Simulation summary

r2SCAN run on ScV2B6 in P6/mmm, P6/mmm order with 42% unlike pairs finished: atomic volume = 8.4 Å^3/atom